Simulation summary

With DFT (PBEsol), we obtain for tetragonal Al5CoTaTi [P4/mmm, No. 123] (remark: not the ground state) a calculated band gap of 0.0 eV. Calculations on rhombohedral In5N2AsSb2 [R3m, No. 160] with HSE06 hybrid DFT yield a calculated band gap of 0.0 eV.